Within r2SCAN+rVV10, amorphous Ge7W5Te88 oxide (remark: a learned potential made the glass) is found to have a mass per unit volume of 5.558 g/cm3, an elastic modulus of 42.8 GPa, a cation coordination number (mean) of 4.14, a mean bond length ⟨d⟩ of 1.949 Å and an energy of formation of -1.20 eV atom⁻¹.